Computed values

We ran PBEsol on In2Ga2B4AsP7 in P1 and found that its nearest-neighbor distance averaged over P atoms is 2.005 Å. We ran HSE06 on IrP<sub>2</sub> in #14 and found that its nearest-neighbor distance averaged over P atoms is 2.207 Å.